Formula & Space group & System & Theory & Near-Fermi-level density of states (DOS, window half-width ≈ 0.4 eV) [states/eV per atom] \\
\hline
orthorhombic SnIn3AuSb & Pmm2 & Ga at the Sn position, 1 in 4 & DFT (PBEsol) & 0.459 \\
rhombohedral In3Te & R-3m & neutral H at an interstitial site, 28-atom cell & hybrid DFT (HSE06) & 0.347 \\